Simulation summary

PBEsol predicts that BaSrHfTiO6 [F-43m, No. 216] (remark: doubtful: the cell and its end members may not have kept one structure) has a formation energy referenced to the R3m phases of BaSrTi2O6 and BaSrHf2O6 of 2.324 meV/atom.